{"formula": "Rb2Ra2S2O", "sg": "Cm", "xc": "r²SCAN+D4", "mixing enthalpy with respect to C2/m Rb2Ra2O3 and C2/m Rb2Ra2S3 [meV per atom]": 29.16}